First-principles data

DFT (r2SCAN) predicts that CoRuPd (R-3m) has a shear modulus of 95 GPa and a Young's modulus of 250 GPa.
r2SCAN+rVV10 predicts that mercury zinc selenide (HgZnSe₂) (Pna2₁) has a shear modulus of 20 GPa and a Young's modulus of 53 GPa.
r2SCAN+rVV10 gives Cs2MgH4 (I4/mmm) a shear modulus of 13 GPa and a Young's modulus of 32 GPa.
DFT (r2SCAN) gives K₃Sr₅Ge₄Ta₄O₂₄ (P-43m) a shear modulus of 113 GPa and a Young's modulus of 284 GPa.
r2SCAN+rVV10 gives cesium lithium hafnium selenide (CsLiHfSe₃) (Cmcm) a shear modulus of 25 GPa and a Young's modulus of 61 GPa.
DFT (r2SCAN) gives Zn2(NH2)F3 (Pmn21) a shear modulus of 16 GPa and a Young's modulus of 44 GPa.
DFT (r2SCAN) gives BaTi₁₅C₁₂S₆ (P-31m) a shear modulus of 76 GPa and a Young's modulus of 192 GPa.
DFT (r2SCAN) predicts that niobium cobalt nickel silicide (Nb₆Co₃NiSi₂) (R-3m) has a shear modulus of 52 GPa and a Young's modulus of 142 GPa.
DFT (r2SCAN) predicts that WCo₄GeB₂ (I4/mcm) has a shear modulus of 77 GPa and a Young's modulus of 204 GPa.
r2SCAN+rVV10 predicts that K₃BaSrBi₃S₈ (R-3m) has a shear modulus of 27 GPa and a Young's modulus of 69 GPa.
r2SCAN+rVV10 gives silver titanium tin sulfide (Ag₄TiSnS₆) (P3) a shear modulus of 20 GPa and a Young's modulus of 55 GPa.
DFT (r2SCAN) predicts that CaYZn17 (R3m) has a shear modulus of 56 GPa and a Young's modulus of 138 GPa.
DFT (r2SCAN) gives RbAuO (I4/mmm) a shear modulus of 13 GPa and a Young's modulus of 34 GPa.
DFT (r2SCAN) predicts that Ge₅V₆O₂₅ (R-3) has a shear modulus of 33 GPa and a Young's modulus of 76 GPa.
DFT (r2SCAN) predicts that BaSr₂Sc₆Zr₆Sb₆S₃ (Pmmn) has a shear modulus of 37 GPa and a Young's modulus of 96 GPa.
DFT (r2SCAN) gives ReCoNi2 (Cmcm) a shear modulus of 100 GPa and a Young's modulus of 266 GPa.
DFT (r2SCAN) gives lanthanum actinium oxide (LaAcO₃) (P3m1) a shear modulus of 39 GPa and a Young's modulus of 104 GPa.
r2SCAN+rVV10 gives cesium indium gallium fluoride (Cs₂InGaF₆) (Fm-3m) a shear modulus of 16 GPa and a Young's modulus of 44 GPa.
r2SCAN+rVV10 gives barium nickel hydride (Ba₂NiH₄) (Pnma) a shear modulus of 26 GPa and a Young's modulus of 65 GPa.
DFT (r2SCAN) predicts that Mo24Se31 (P-1) has a shear modulus of 19 GPa and a Young's modulus of 48 GPa.
DFT-PBEsol predicts that LiZr₂TaC₂O₂ (R-3m) has a shear modulus of 99 GPa and a Young's modulus of 248 GPa.
DFT (r2SCAN) gives NASICON-type NaTi₂(PO₄)₃ a shear modulus of 61 GPa and a Young's modulus of 157 GPa.
r2SCAN+U predicts that yttrium copper tantalum oxide (Y₇Cu₁₆TaO₃₂) (C2) has a shear modulus of 74 GPa and a Young's modulus of 195 GPa.
DFT (r2SCAN) gives indium gallium oxide (InGaO₂) (R-3m) a shear modulus of 83 GPa and a Young's modulus of 211 GPa.